DFT results

Crystal  Symmetry  Theory  Result
Sr5In5Sn  P-6m2  DFT-r2SCAN  absorptive part of the interband relative permittivity at 3 eV 10; absorptive part of the interband relative permittivity at 5 eV 4.8
Cs₂SeS₂  No. 36  r2SCAN+rVV10  ΔE(VB1–VB2) 0.09 eV
NaYbIrH6  F-43m  DFT-r2SCAN  energy above the hull (EAH) 0.0 meV/atom; cohesion energy 3.32 eV atom⁻¹; ρ 7.23 g/cm³; energy of formation including the spin-orbit interaction -0.624 eV atom⁻¹
Sr₄BiO₇  No. 4  DFT-r2SCAN  CBM effective mass 9.30 mₑ